Computed values

Task: estimate the r2SCAN meta-GGA result for monoclinic BaSrSbVO6 (space group Pm, monoclinic) (remark: doubtful: it includes the strain energy of another functional's geometry).
Answer: enthalpy of mixing ΔH_mix from the Pm end members Ba2SbVO6 and Sr2SbVO6 8.011 meV per atom